nickel vanadium oxide (NiVO₄) (C2/m), (001) surface, 6.0 Å thick
functional: HSE06 hybrid DFT
remark: doubtful: it includes the strain energy of another functional's geometry
surface energy σ: 0.23 J/m2

monoclinic aluminum niobate, (110) surface, 3.6 Å thick
functional: DFT-LDA
remark: doubtful: it includes the strain energy of another functional's geometry
surface energy σ: 1.06 J/m2

Ti₂Ru₃Al intermetallic (P4/mmm), (110) surface, 8.6 Å thick
functional: r2SCAN meta-GGA
surface energy σ: 2.70 J/m2

titanium ruthenium oxide (TiRuO₄) (P2₁/c), (001) surface, 9.7 Å thick
functional: TM
remark: doubtful: it includes the strain energy of another functional's geometry
surface energy σ: 1.52 J/m2

Cd₂Cs₂OSe₂ (C2/m), (010) surface, 6.5 Å thick
functional: DFT (PBEsol)
surface energy σ: 0.38 J/m2

BaRh₂Zn intermetallic (R-3m), (11-20) surface, 6.6 Å thick
functional: HSEsol
remark: doubtful: it includes the strain energy of another functional's geometry
surface energy σ: 1.15 J/m2

barium magnesium fluoride (Cmcm), (010) surface, 21.6 Å thick
functional: DFT (PBEsol)
surface energy σ: 0.28 J/m2

ordered Ta₀.₅Nb₀.₅Mo (Cmm2), (010) surface, 4.6 Å thick
functional: r2SCAN meta-GGA
surface energy σ: 2.71 J/m2

orthorhombic perovskite NaO₃Os, (100) surface, 10.7 Å thick
functional: r2SCAN meta-GGA
surface energy σ: 1.24 J/m2

VRh2Pt (Ama2), (100) surface, 8.6 Å film
functional: PET-OMat-S (machine-learned potential)
surface energy σ: 2.00 J/m2

yttrium nickel germanide (Y₂NiGe₆) (Amm2), (010) surface, 4.0 Å thick
functional: r2SCAN meta-GGA
surface energy σ: 1.04 J/m2

rubidium cadmium chloride (Rb₃Cd₂Cl₇) (I4/mmm), (001) surface, 13.1 Å thick
functional: r2SCAN+D4
surface energy σ: 0.14 J/m2